PBEsol on HSE06 geometries run on monoclinic zirconium oxide, Pt substituting for Zr (Pt_Zr), charge +1, spin 1/2, about C1 symmetry, nucleus: Zr with 7 O at 2.03 to 2.38 Å, 2.38 Å from the atom with the most spin (remark: not checked against measurements) finished: ⁹¹Zr quadrupole coupling constant CQ = -40.0 MHz
r²SCAN on HSE06 geometries run on HfZrO4 (HZO) [Pc, no. 7], Ti–N defect pair (Ti_Hf–N_O), polar orthorhombic phase, Hf and Zr in alternate (001) planes, charge 0, spin 1/2, on the O site with 2 Hf and 1 Zr at a mean 2.11 Å, about C1 symmetry, nucleus: Zr with 6 O at 2.02 to 2.27 Å and 1 N at 2.29 Å, 2.29 Å from the atom with the most spin (remark: not checked against measurements; this charge is never the stable one) finished: ⁹¹Zr quadrupole coupling constant CQ = -25.5 MHz